DFT results

crystal & system & theory & remark & infrared intensity per cell for polarization perpendicular to the surface [km/mol] \\
\hline
bare Ru(0001) & band of the up-and-down vibration of H bonded to three Ru (mixed with the in-plane vibration of H bonded to three Ru; 3 modes per cell) at the reacting site after the step SiH3* → SiH2* + H* (earlier: SiH4 dissociates at its bond to H), 1.0 nm² cell & r2SCAN+rVV10 & not checked against measurements; other bonds also changed, which the equation doesn't show; the product may have lower forms & 0.0 \\